Computed values

r2SCAN with the gap of HSE06, with independent particles run on Sn2CaO4 (Imma) finished: extinction coefficient κ of the film at a wavelength of 633 nm = 0.00, film RI at 633 nm = 2.27
r2SCAN with the gap of HSE06, with independent particles run on Ti2PbO6 (C2/m) finished: extinction coefficient κ of the film at a wavelength of 633 nm = 0.00, film RI at 633 nm = 2.53